Computed values

With r2SCAN, we obtain for SrZn3 in Pmmn a plasma frequency of 5.37 eV, a rms Fermi velocity of 7.98 ×10⁵ m/s, a resistivity times mean free path of 14.7 ×10⁻¹⁶ Ω m², a lowest plasma frequency of 2.63 eV, a highest plasma frequency of 6.44 eV and a resistivity times mean free path along best axis of 11.0 ×10⁻¹⁶ Ω m². With r2SCAN+rVV10, we obtain for Gd4Sb3 in I-43d a plasma frequency of 0.78 eV, a rms Fermi velocity of 2.07 ×10⁵ m/s, a resistivity times mean free path of 185 ×10⁻¹⁶ Ω m² and a spin polarisation of current of 100 %. With r2SCAN+rVV10, we obtain for Y4AsTe3 in I4/mmm a plasma frequency of 4.52 eV, a rms Fermi velocity of 7.38 ×10⁵ m/s, a resistivity times mean free path of 18.6 ×10⁻¹⁶ Ω m², a lowest plasma frequency of 2.64 eV, a highest plasma frequency of 5.21 eV and a resistivity times mean free path along best axis of 14.2 ×10⁻¹⁶ Ω m². Calculations on Ta4Nb3Mo in P4/mmm with r2SCAN yield a plasma frequency of 7.48 eV, a rms Fermi velocity of 5.65 ×10⁵ m/s, a resistivity times mean free path of 5.33 ×10⁻¹⁶ Ω m², a lowest plasma frequency of 6.47 eV, a highest plasma frequency of 7.94 eV and a resistivity times mean free path along best axis of 4.65 ×10⁻¹⁶ Ω m². Calculations on Sr2Ga7Sn in P-4m2 with r2SCAN yield a plasma frequency of 5.58 eV, a rms Fermi velocity of 10.9 ×10⁵ m/s, a resistivity times mean free path of 18.4 ×10⁻¹⁶ Ω m², a lowest plasma frequency of 2.44 eV, a highest plasma frequency of 6.61 eV and a resistivity times mean free path along best axis of 13.5 ×10⁻¹⁶ Ω m². Calculations on Cu2SbSe3 in C2/m with r2SCAN+rVV10 yield a plasma frequency of 2.06 eV, a rms Fermi velocity of 2.59 ×10⁵ m/s, a resistivity times mean free path of 32.7 ×10⁻¹⁶ Ω m², a lowest plasma frequency of 1.46 eV, a highest plasma frequency of 2.84 eV and a resistivity times mean free path along best axis of 18.3 ×10⁻¹⁶ Ω m². With r2SCAN, we obtain for YAu2InGa in P4/nmm a plasma frequency of 5.52 eV, a rms Fermi velocity of 7.45 ×10⁵ m/s, a resistivity times mean free path of 12.8 ×10⁻¹⁶ Ω m², a lowest plasma frequency of 5.35 eV, a highest plasma frequency of 5.61 eV and a resistivity times mean free path along best axis of 12.1 ×10⁻¹⁶ Ω m². With r2SCAN, we obtain for ScAl2Sn in I4/mmm a plasma frequency of 5.28 eV, a rms Fermi velocity of 8.19 ×10⁵ m/s, a resistivity times mean free path of 15.0 ×10⁻¹⁶ Ω m², a lowest plasma frequency of 5.26 eV, a highest plasma frequency of 5.29 eV and a resistivity times mean free path along best axis of 14.7 ×10⁻¹⁶ Ω m². Calculations on CaAg6Ga4 in P-6m2 with r2SCAN yield a plasma frequency of 5.62 eV, a rms Fermi velocity of 8.02 ×10⁵ m/s, a resistivity times mean free path of 13.6 ×10⁻¹⁶ Ω m², a lowest plasma frequency of 5.17 eV, a highest plasma frequency of 6.44 eV and a resistivity times mean free path along best axis of 10.8 ×10⁻¹⁶ Ω m². Calculations on Sr3LaFe4O12 in Im-3m with r2SCAN+U yield a plasma frequency of 3.14 eV, a rms Fermi velocity of 6.46 ×10⁵ m/s, a resistivity times mean free path of 33.7 ×10⁻¹⁶ Ω m² and a spin polarisation of current of 100 %. Calculations on Ca4Pd2AgAu in R-3m with r2SCAN yield a plasma frequency of 5.40 eV, a rms Fermi velocity of 7.08 ×10⁵ m/s, a resistivity times mean free path of 13.7 ×10⁻¹⁶ Ω m², a lowest plasma frequency of 5.38 eV, a highest plasma frequency of 5.46 eV and a resistivity times mean free path along best axis of 13.7 ×10⁻¹⁶ Ω m². Calculations on YPdZn in P-62m with r2SCAN yield a plasma frequency of 3.75 eV, a rms Fermi velocity of 3.71 ×10⁵ m/s, a resistivity times mean free path of 14.7 ×10⁻¹⁶ Ω m², a lowest plasma frequency of 3.11 eV, a highest plasma frequency of 4.77 eV and a resistivity times mean free path along best axis of 9.02 ×10⁻¹⁶ Ω m². Calculations on Mn2Pd3 in I4/mmm with r2SCAN yield a plasma frequency of 3.91 eV, a rms Fermi velocity of 5.58 ×10⁵ m/s, a resistivity times mean free path of 19.6 ×10⁻¹⁶ Ω m², a lowest plasma frequency of 3.57 eV, a highest plasma frequency of 4.07 eV and a resistivity times mean free path along best axis of 17.9 ×10⁻¹⁶ Ω m². With r2SCAN, we obtain for Cs2RbPa2O7 in I4/mmm a plasma frequency of 1.56 eV, a rms Fermi velocity of 1.95 ×10⁵ m/s, a resistivity times mean free path of 42.5 ×10⁻¹⁶ Ω m², a lowest plasma frequency of 0.67 eV, a highest plasma frequency of 1.85 eV and a resistivity times mean free path along best axis of 30.8 ×10⁻¹⁶ Ω m². Calculations on LaMgAu2Ga2 in P-3m1 with r2SCAN yield a plasma frequency of 4.94 eV, a rms Fermi velocity of 6.50 ×10⁵ m/s, a resistivity times mean free path of 13.6 ×10⁻¹⁶ Ω m², a lowest plasma frequency of 3.48 eV, a highest plasma frequency of 5.53 eV and a resistivity times mean free path along best axis of 11.3 ×10⁻¹⁶ Ω m². Calculations on Ca2Rh3PtSi4 in P-4m2 with r2SCAN yield a plasma frequency of 4.12 eV, a rms Fermi velocity of 4.27 ×10⁵ m/s, a resistivity times mean free path of 13.8 ×10⁻¹⁶ Ω m², a lowest plasma frequency of 2.91 eV, a highest plasma frequency of 4.61 eV and a resistivity times mean free path along best axis of 11.4 ×10⁻¹⁶ Ω m². With r2SCAN, we obtain for HfNbMn in Imma a plasma frequency of 2.10 eV, a rms Fermi velocity of 2.35 ×10⁵ m/s, a resistivity times mean free path of 29.2 ×10⁻¹⁶ Ω m², a lowest plasma frequency of 1.82 eV, a highest plasma frequency of 2.23 eV and a resistivity times mean free path along best axis of 25.8 ×10⁻¹⁶ Ω m². With r2SCAN, we obtain for Cu3Ag in C2/m a plasma frequency of 8.30 eV, a rms Fermi velocity of 11.1 ×10⁵ m/s, a resistivity times mean free path of 8.12 ×10⁻¹⁶ Ω m², a lowest plasma frequency of 8.23 eV, a highest plasma frequency of 8.42 eV and a resistivity times mean free path along best axis of 7.99 ×10⁻¹⁶ Ω m². Calculations on Pt2Cu3Zn3 in Pmmm with r2SCAN yield a plasma frequency of 6.47 eV, a rms Fermi velocity of 8.43 ×10⁵ m/s, a resistivity times mean free path of 10.7 ×10⁻¹⁶ Ω m², a lowest plasma frequency of 5.50 eV, a highest plasma frequency of 7.29 eV and a resistivity times mean free path along best axis of 9.29 ×10⁻¹⁶ Ω m². Calculations on Pd7Bi2SbAs2 in I4/mmm with r2SCAN yield a plasma frequency of 4.53 eV, a rms Fermi velocity of 6.00 ×10⁵ m/s, a resistivity times mean free path of 16.4 ×10⁻¹⁶ Ω m², a lowest plasma frequency of 1.77 eV, a highest plasma frequency of 5.41 eV and a resistivity times mean free path along best axis of 11.8 ×10⁻¹⁶ Ω m². Calculations on Sc3Cu2 in P4/mmm with r2SCAN yield a plasma frequency of 3.50 eV, a rms Fermi velocity of 3.49 ×10⁵ m/s, a resistivity times mean free path of 15.3 ×10⁻¹⁶ Ω m², a lowest plasma frequency of 1.28 eV, a highest plasma frequency of 4.19 eV and a resistivity times mean free path along best axis of 10.9 ×10⁻¹⁶ Ω m². With r2SCAN+rVV10, we obtain for Sb2AsTe in R-3m a plasma frequency of 9.44 eV, a rms Fermi velocity of 12.4 ×10⁵ m/s, a resistivity times mean free path of 7.22 ×10⁻¹⁶ Ω m², a lowest plasma frequency of 9.43 eV, a highest plasma frequency of 9.45 eV and a resistivity times mean free path along best axis of 7.19 ×10⁻¹⁶ Ω m². With r2SCAN, we obtain for Sc5Mg2Hf in I4/mmm a plasma frequency of 2.55 eV, a rms Fermi velocity of 2.55 ×10⁵ m/s, a resistivity times mean free path of 21.7 ×10⁻¹⁶ Ω m², a lowest plasma frequency of 1.79 eV, a highest plasma frequency of 2.86 eV and a resistivity times mean free path along best axis of 17.4 ×10⁻¹⁶ Ω m². Calculations on Sc5Mg2Co2Pd in P4/mbm with r2SCAN yield a plasma frequency of 2.25 eV, a rms Fermi velocity of 2.39 ×10⁵ m/s, a resistivity times mean free path of 25.9 ×10⁻¹⁶ Ω m², a lowest plasma frequency of 1.99 eV, a highest plasma frequency of 2.69 eV and a resistivity times mean free path along best axis of 20.6 ×10⁻¹⁶ Ω m².